With r2SCAN+D3(BJ), we obtain for a gallium-on-silicon substitution (GaSi) in O<sub>7</sub>ScSi<sub>2</sub>Y (C2, No. 5) (1 of 6 replaced) a total spin moment m<sub>s</sub> of the cell of 1 μ_B and a maximum site-projected spin moment of 0.607 μ_B.
With DFT-PBE, we obtain for a magnesium-on-chromium substitution (MgCr) in a sheet of chromium(III) chloride (CrCl<sub>3</sub>) (1 of 8 replaced) a total spin moment m<sub>s</sub> of the cell of 20 μ_B and a maximum site-projected spin moment of 2.705 μ_B.
Calculations on a neutral W-on-S antisite in a sheet of WSSe (36-atom cell) with DFT-PBEsol yield a total spin moment m<sub>s</sub> of the cell of 2 μ_B and a maximum site-projected spin moment of 1.157 μ_B.
Calculations on a chlorine-on-oxygen substitution (ClO) (site 4 of 5) in lanthanum disilicate (La<sub>2</sub>Si<sub>2</sub>O<sub>7</sub>) (P2<sub>1</sub>/m, No. 11) (1 of 28 replaced) with optB88-vdW yield a total spin moment m<sub>s</sub> of the cell of 1 μ_B and a maximum site-projected spin moment of 0.280 μ_B.
Calculations on a nitrogen-on-oxygen substitution (NO) (next to 2 Al and 2 Y) in yttrium orthoaluminate (YAlO<sub>3</sub>) (R32, No. 155) (16.7% N doping) with DFT-PBE yield a total spin moment m<sub>s</sub> of the cell of 1 μ_B and a maximum site-projected spin moment of 0.552 μ_B.
Calculations on a cadmium-on-aluminum substitution (CdAl) in aluminum nitride (AlN) (Cmc2<sub>1</sub>, No. 36) (doped with 12.5% cadmium and biaxially strained by +3% in the (10-10) plane) with PBE+D3 yield a total spin moment m<sub>s</sub> of the cell of 1 μ_B and a maximum site-projected spin moment of 0.101 μ_B.
Calculations on a barium-on-yttrium substitution (BaY) in cesium silver yttrium chloride (Cs<sub>2</sub>AgYCl<sub>6</sub>) (Fm-3m, No. 225) (1 of 4 replaced) with DFT-PBEsol yield a total spin moment m<sub>s</sub> of the cell of 0.994 μ_B and a maximum site-projected spin moment of 0.150 μ_B.
Calculations on a neutral indium-on-sulfur antisite defect (InS) (site 1 of 2) in In<sub>4</sub>S<sub>2</sub>SeTe (P3m1, No. 156) (simulation box of 32 atoms) with PBE+D4 (remark: doubtful) yield a total spin moment m<sub>s</sub> of the cell of 0.385 μ_B and a maximum site-projected spin moment of 0.049 μ_B.
Calculations on a phosphorus-on-sulfur substitution (PS) (next to 3 Zr) in zirconium titanium sulfide (ZrTiS<sub>4</sub>) (P-3m1, No. 164) (1 of 16 replaced) with r2SCAN0 (remark: doubtful) yield a total spin moment m<sub>s</sub> of the cell of 0.500 μ_B and a maximum site-projected spin moment of 0.136 μ_B.
With PBE+D3(BJ), we obtain for an antimony-on-sulfur substitution (SbS) (site 2 of 7) in Mo<sub>2</sub>S<sub>7</sub>SeW<sub>2</sub> (P3m1, No. 156) (1 of 28 replaced) (remark: doubtful: the moment doesn't fit the electron count, so bands are partly filled on this k-mesh) a total spin moment m<sub>s</sub> of the cell of 0.855 μ_B and a maximum site-projected spin moment of 0.095 μ_B.
With vdW-DF-cx, we obtain for Mo substituting for Nb (site 2 of 2) in LaYNb2O8 (C2) (1 in 4) a total spin moment m<sub>s</sub> of the cell of 1 μ_B and a maximum site-projected spin moment of 0.695 μ_B.
With mBJ, we obtain for a carbon-on-nitrogen substitution (CN) (site 1 of 2) in β-silicon nitride (P6<sub>3</sub>/m, No. 176) (1 of 16 replaced) a total spin moment m<sub>s</sub> of the cell of 1 μ_B and a maximum site-projected spin moment of 0.410 μ_B.
Calculations on a neutral W vacancy (site 2 of 2) in MgZnW2O8 (P2) (24-atom cell) with DFT-PBE (remark: doubtful) yield a total spin moment m<sub>s</sub> of the cell of 6 μ_B and a maximum site-projected spin moment of 1.093 μ_B.
Calculations on a sulfur-on-nitrogen substitution (SN) in w-boron nitride (P6<sub>3</sub>mc, No. 186) (1 of 18 replaced) with RPBE (remark: doubtful) yield a total spin moment m<sub>s</sub> of the cell of 0.308 μ_B and a maximum site-projected spin moment of 0.015 μ_B.
Calculations on a neutral Zn-on-Sn antisite (site 2 of 2) in MgZnSn2O6 (R3) (40-atom cell) with DFT-PBEsol yield a total spin moment m<sub>s</sub> of the cell of 2 μ_B and a maximum site-projected spin moment of 0.189 μ_B.
With DFT-PBEsol, we obtain for O substituting for F in LiF (Fm-3m) (1 in 27) a total spin moment m<sub>s</sub> of the cell of 1 μ_B and a maximum site-projected spin moment of 0.727 μ_B.
With PBEsol+D3, we obtain for a silver-on-silicon substitution (AgSi) in stishovite (silica) (P4<sub>2</sub>/mnm, No. 136) (1 of 8 replaced) (remark: doubtful) a total spin moment m<sub>s</sub> of the cell of 0.500 μ_B and a maximum site-projected spin moment of 0.187 μ_B.
With DFT-PBE, we obtain for a neutral silicon monovacancy (VSi) (6-fold site) in O<sub>8</sub>Si<sub>3</sub>Sn (Immm, No. 71) (simulation box of 36 atoms) a total spin moment m<sub>s</sub> of the cell of 3.905 μ_B and a maximum site-projected spin moment of 0.460 μ_B.
Calculations on a neutral calcium monovacancy (VCa) in calcite calcium carbonate (R-3c, No. 167) (simulation box of 40 atoms) with DFT (LDA) yield a total spin moment m<sub>s</sub> of the cell of 1.986 μ_B and a maximum site-projected spin moment of 0.127 μ_B.
With DFT-PBEsol, we obtain for a carbon-on-nitrogen substitution (CN) (site 2 of 2) in orthorhombic magnesium germanium nitride (Pna2<sub>1</sub>, No. 33) (12.5% C doping) a total spin moment m<sub>s</sub> of the cell of 1 μ_B and a maximum site-projected spin moment of 0.541 μ_B.
Calculations on a gallium-on-carbon substitution (GaC) in C<sub>2</sub>NaO<sub>6</sub>Y (C2, No. 5) (1 of 6 replaced) with DFT (LDA) yield a total spin moment m<sub>s</sub> of the cell of 1 μ_B and a maximum site-projected spin moment of 0.533 μ_B.
Calculations on a tin-on-manganese substitution (SnMn) in manganese aluminum oxide (MnAlO<sub>3</sub>) (P-1, No. 2) (1 of 6 replaced) with DFT-r2SCAN yield a total spin moment m<sub>s</sub> of the cell of 5 μ_B and a maximum site-projected spin moment of 3.929 μ_B.
Calculations on Al substituting for Sn in SnS2 (I41/amd) (1 in 8) with r2SCAN+rVV10 yield a total spin moment m<sub>s</sub> of the cell of 1 μ_B and a maximum site-projected spin moment of 0.085 μ_B.
Calculations on an antimony-on-cadmium substitution (SbCd) (next to 4 Se) in Cd<sub>3</sub>Se<sub>2</sub>Te (P6<sub>3</sub>mc, No. 186) (1 of 18 replaced) with DFT-r2SCAN (remark: doubtful: the moment doesn't fit the electron count, so bands are partly filled on this k-mesh) yield a total spin moment m<sub>s</sub> of the cell of 0.778 μ_B and a maximum site-projected spin moment of 0.207 μ_B.